Computed values

crystal & system & functional & remark & result \\
\hline
GaN & aluminum-nitrogen pair (Al_{Ga}–Nᵢ), charge 0, spin 1/2, about C1 symmetry, nucleus: Ga with 4 N at 1.91 to 1.96 Å, 4.42 Å from the atom with the most spin & HSE06 & the isotropic part lacks core polarization & ⁶⁹Ga isotropic hyperfine coupling 12.3 MHz; b(⁶⁹Ga) (axial hf term, A∥ = a + 2b) 1.34 MHz \\
gaseous RuH2(acac)2(CO) & acac: acetylacetonate & ωB97X-D3(BJ) & a species has a lower, rearranged form & μ_tot 3.10 D \\